Formula; Space group; Functional; Mean atomic volume [Å3/atom]
ZrRuCoGe; F-43m; DFT (r2SCAN); 14.7
Sn2ZnS2Se; Cmc21; MACE-MPA-0 (machine-learned potential); 29.2